Computed values

Task: estimate the HSE06 on r²SCAN geometries result for an In atom (neighbours O at 2.10, 2.10, 2.12, 2.15 and 2.18 Å; nearest metal In at 3.19 Å; 4.06 Å from the defect) at interstitial H (charge 0; as H on metal; nearest metals Zn at 2.0 Å, Ga at 2.5 Å, Zn at 2.6 Å, Ga at 2.8 Å and Ga at 3.2 Å) in InGaZnO4 in the amorphous phase (remark: a learned potential made the glass; the structure isn't a minimum in HSE06; this method's Ga and In couplings were 30 to 70% too small in two measured radicals; the isotropic part lacks core polarization; this form is never the stable one in HSE06).
Answer: isotropic hyperfine parameter a for In-115 38.5 MHz, smallest-magnitude principal value of the ¹¹⁵In hyperfine tensor 32.1 MHz, A_mid(¹¹⁵In) (hyperfine principal value of intermediate magnitude) 32.5 MHz and A_max(¹¹⁵In) (hyperfine principal value of largest magnitude) 50.9 MHz

Q: What does HSE06 hybrid DFT give for substitutional Ti on the Li site (Ti_Li) in LiNbO3-type lithium tantalate (remark: less sure for a partly filled d or f shell; the host's gap is unsure; this method missed its lab check)?
A: The triple donor level (3+/2+) above Ev is 3.71 eV, the triple donor level (3+/2+) below Ec is 1.78 eV, the double donor level (2+/+) above Ev is 4.74 eV and the double donor level (2+/+) below Ec is 0.75 eV.

Task: estimate the r²SCAN + Boltzmann transport with a constant relaxation time result for YMgGa (space group P-62m) (r2SCAN-relaxed structure) (remark: this method missed its lab check on Hall coefficients for a constant mean free path; the mean Hall coefficient's sign depends on the scattering that is assumed; so anisotropic that a polycrystal's value can lie far from the mean).
Answer: ordinary Hall coefficient R0 at 295 K in a weak field parallel to a (negative for electron-like carriers) -33.1 ×10⁻¹⁰ m³/C, low-field ordinary Hall coeff. (295 K, B ∥ c, n-type negative) 230 ×10⁻¹⁰ m³/C and ordinary Hall coefficient R0 in the weak-field limit at 295 K, averaged over directions (negative for electron-like carriers) 54.7 ×10⁻¹⁰ m³/C

Task: estimate the HSE06 on r²SCAN+rVV10 geometries result for antipolar orthorhombic (Pbca) HfO2 with Al on 12.5% of the cation sites and compensating vacancies on 3.12% of the O sites, with the dopants filling adjacent cation planes in turn, normal to the polar phase's b axis (fully relaxed Hf28Al4O62 supercell) (remark: not checked against measurements).
Answer: highest occupied state relative to that of the ferroelectric Pca2_1 phase (anion alignment) 0.15 eV and conduction-band offset relative to the polar Pca21 phase (anion-aligned) 0.13 eV

Task: estimate the ωB97M-V/C-PCM//B3LYP-D4 result for the cleavage of the Si–N bond of the silicon nitride cluster model Si(NH2)2(OH)-NHSiH3 by HCl in aqueous solution (3 additional explicit water molecules, 1 M preassociated etchant, alternative associative pathway, not the lowest path found) (remark: this method missed its lab check; ωB97M-V's Si-N barriers are far below those from measured etch rates).
Answer: largest free energy barrier at 25 °C measured from the reactants or any preceding minimum 112.8 kJ/mol

Task: estimate the r2SCAN meta-GGA result for interstitial Ni (Ni_i) in HfO2 (hafnia) (space group Pca21) (remark: a lower state may be missing).
Answer: unpaired-electron count n_unp at a net charge of +4 0.0, unpaired-electron count n_unp at a net charge of +3 1, unpaired-electron count n_unp at a net charge of +2 2, unpaired-electron count n_unp at a net charge of +1 1, unpaired-electron count n_unp at a net charge of 0 0.0 and unpaired-electron count n_unp at a net charge of -2 0.0

Q: What does transition-state theory on r²SCAN+rVV10 give for the etch step (*Si)GeF3 + HF(g) + H2O(g) → *SiH + GeF4(g) + H2O(g) (HF breaking the last Ge-Si back bond, with H2O as the proton's relay; once the site has reacted with 2 HF) on (100)-(2×1) Si0.5Ge0.5 with one H on each dimer atom (four-coordinate germanium site, initial bond distances 1.72, 1.74 and 1.74 Å to fluorine and 2.39 Å to silicon, 1.22 nm² cell) (remark: this method missed its lab check on barriers; one random arrangement of the alloy)?
A: The log10 of the rate constant (s⁻¹) from the adsorbed state at 25 °C is -19.4, the log10 of the rate constant (s⁻¹) from the adsorbed state at 250 °C is -6.3 and the log10 of the rate constant (s⁻¹) from the adsorbed state at 600 °C is 0.7.

Q: What does r²SCAN-D4//ωB97X-D3(BJ) give for the gas-phase dissociation ZrCp(NH2) → ZrCp + NH2 (remark: not checked against measurements; a ground state's spin is unsure)?
A: The dissociation energy at 0 K is 4.21 eV.

Task: estimate the scalar-relativistic Hartree-Fock result for an isolated system of one neutral sodium atom and one neutral gallium atom (lowest state found, E(AB) − E(A) − E(B)) (remark: not checked against measurements).
Answer: interaction energy ΔE_int at 0.45 Å 929.7 eV, interaction energy ΔE_int at 0.5 Å 684.4 eV, interaction energy ΔE_int at 0.6 Å 397.3 eV, interaction energy ΔE_int at 0.7 Å 245.3 eV, interaction energy ΔE_int at 0.8 Å 149.4 eV and interaction energy ΔE_int at 0.9 Å 90.22 eV

Q: What does r²SCAN+rVV10 give for La-doped wurtzite AlN with La on 33.3% of cation sites ((0001) film, +1% epitaxial strain, one Al32La16N48 SQS supercell, single-domain state) (remark: not checked against measurements)?
A: The piezoelectric stress coefficient e33 is 1.25 C/m², the piezoelectric stress coefficient e31 is -0.77 C/m², the piezoelectric stress coefficient e15 is -0.74 C/m² and the piezoelectric stress constant e31,f of a clamped thin film is -1.31 C/m².

Task: estimate the transition-state theory on r²SCAN+rVV10 result for HCOOH adsorbed on bare Ru(0001) (1.01 nm² cell, gas at 10 Pa).
Answer: base-10 logarithm of the equilibrium fractional coverage of the intact adsorbate at 250 °C, without reactions -3.1

Task: estimate the r²SCAN+rVV10 result for bis(ethylcyclopentadienyl)ruthenium adsorbed on a full inhibitor layer of hexanethiol (bound by HexSH → C6H13S* + ½ H2; 6.1 per nm²), less one molecule per cell, on clean Cu(111) (supercell area of 1.48 nm²).
Answer: d_min(H_molecule–H_inhibitor) 2.14 Å, z(Ru, precursor) − z(top heavy atom, undisturbed layer) 1.8 Å and adsorbate net charge from Bader analysis 0.02 e

Q: What does r2SCAN meta-GGA give for substitutional Sn on the Ca site (Sn_Ca) in CaF2 (calcium fluoride) (space group Fm-3m)?
A: The Sn–F nearest-neighbour bond length for charge +2 is 2.11 Å, the tin displacement from the lattice site in the +2 charge state is 0.02 Å, the Sn–F nearest-neighbour bond length for charge -2 is 2.45 Å, the tin displacement from the lattice site in the -2 charge state is 0.35 Å, the Sn–F nearest-neighbour bond length for charge -3 is 2.42 Å and the tin displacement from the lattice site in the -3 charge state is 0.84 Å.

Task: estimate the r²SCAN+rVV10 result for tris(dimethylamino)silane adsorbed on amorphous SiO2 with 4.1 OH per nm² (1.45 nm² cell) (remark: one patch of a glass that a learned potential made; the slab has a lower form).
Answer: minimum N(molecule)–H(surface) distance 1.69 Å and adsorbate net charge from Bader analysis 0.16 e

Task: estimate the rev-vdW-DF2//r²SCAN+rVV10 result for a neutral Ga atom on Al's site in H-covered AlN(0001)-2×2 with N adatoms (1.00 nm² cell) (remark: r2SCAN+rVV10 missed its lab check).
Answer: segregation energy from the fifth atomic layer to the top atomic layer (a covered site) (negative if favourable) -0.39 eV, segregation energy from the fifth atomic layer to the top atomic layer (a site that bears an adatom) (negative if favourable) -0.21 eV and segregation energy from the fifth atomic layer to the third atomic layer (negative if favourable) -0.24 eV

Q: What does LAK ΔSCF on r²SCAN geometries give for a Ga atom (neighbours O at 1.89, 1.90, 1.93 and 1.96 Å; H at 1.74 Å; nearest metal Zn at 2.78 Å; 1.74 Å from the defect) at interstitial H (charge -1; as H on metal; nearest metals Ga at 1.7 Å, Ga at 1.8 Å, In at 2.7 Å, Zn at 3.0 Å and Ga at 3.3 Å) in amorphous oxide with a metal composition of In:Ga:Zn = 2:1:2 (remark: not checked against measurements; a learned potential made the glass; usually not the lowest form at this charge; without the cell's charged background, about 0.2 eV higher per unit of positive charge)?
A: The Ga 2p core-level shift (CLS) from the mean Ga binding energy in the pristine film is -0.06 eV.

Q: What does CCSD(T)//ωB97X-D3(BJ) give for electron-impact cracking of TiCl(OH) gas to TiCl⁺ + OH + 2e⁻ (remark: not checked against measurements)?
A: The Eth (thermochemical, 0 K) is 12.49 eV.

Task: estimate the DFT (PBEsol) result for D022-TiGa3 (remark: not checked against measurements).
Answer: squared Drude plasma frequency (ħω_p)² along a 23.2 eV² and (ħω_p,c)² 18.7 eV²

Task: estimate the r²SCAN+rVV10 result for the reaction Si-CH3 + HF → Si-F + CH4 of one molecule with one Si-CH3 bond in hydrogenated amorphous SiC with 42 atomic percent hydrogen (simulated as Si40C44H60) (at one 1.85 Å bond picked for a low transition state, with the attacked Si bonded to 4 C, and the leaving C to 3 H and 1 Si at angles of 105°, 111° and 116° to the bond, with the molecule beside it, before it reacts) (remark: the glass is a bond-switching model).
Answer: distance between the attacked Si and the leaving C 1.85 Å, r(Si_attacked–F_molecule) 3.36 Å, distance between the F of the molecule and the transferred H 0.96 Å and distance d(C–H) between the leaving and transferred atoms 4.09 Å

Task: estimate the binary-encounter-Bethe (BEB) theory on Hartree-Fock orbitals with an ωB97M-V threshold result for gaseous AlH(NMe2)2 (name: bis(dimethylamido)hydridoaluminium) (remark: not checked against measurements).
Answer: total electron impact ionisation cross-section at 10 eV 0.427 Å², total electron impact ionisation cross-section at 12 eV 1.07 Å², total electron impact ionisation cross-section at 15 eV 2.68 Å², total electron impact ionisation cross-section at 20 eV 6.68 Å², total electron impact ionisation cross-section at 30 eV 12.7 Å² and total electron impact ionisation cross-section at 50 eV 17.7 Å²

Task: estimate the PBEsol + SOC + Boltzmann transport result for bcc W(100) with one adsorbed C atom per cell (161 Å² surface cell) (remark: the same calculation in r2SCAN missed its lab check; the bare face reconstructs in this cell).
Answer: diffuse scattering fraction 1 - p (0 for specular scattering) 0.634, (ρ − ρ_bulk)·d per surface of a thick film 12.81 μΩ cm nm, diffuse-scattering cross-section of a single defect 33.8 Å² and rise in ρd above the clean-surface value, normalised to one defect per nm² 6.83 μΩ cm nm

Task: estimate the rev-vdW-DF2 result for H2 adsorbed on (112)-oriented, Si-terminated tetragonal MoSi2 after prior adsorption of 9.7 H atoms/nm² (A = 1.24 nm²).
Answer: net QTAIM charge on the adsorbate -0.01 e, ΔΦ_ads -0.01 eV and highest unscaled harmonic adsorbate frequency ω_max 4261 cm⁻¹

Q: What does r2SCAN meta-GGA give for an O atom (bonded to 1 In, 2 Ga and 1 Zn; to 1 In and 2 Ga without the defect; 3.07 Å from the defect) at an O vacancy (charge 0; the missing O was bonded to 1 In and 2 Ga; nearest metals In at 1.6 Å, Ga at 1.7 Å, Ga at 2.1 Å, Ga at 3.5 Å and Ga at 3.7 Å) in amorphous oxide with a metal composition of In:Ga:Zn = 1:2:1 (remark: such values missed their lab check; a learned potential made the glass)?
A: The C_Q (e²qQ/h) of ¹⁷O is 3.30 MHz and the electric field gradient asymmetry parameter is 0.76.

Task: estimate the r²SCAN on HSE06 geometries result for interstitial H in HfSiO4 (space group I41/amd) (charge 0, spin 1/2, about C2 symmetry, nucleus: O with 1 Si at 1.64 Å and 2 Hf at 2.14 to 2.21 Å, 2.04 Å from the atom with the most spin, mean of 2 alike) (remark: this charge is never the stable one).
Answer: net unpaired spin inside the atomic Voronoi polyhedron 0.061 electrons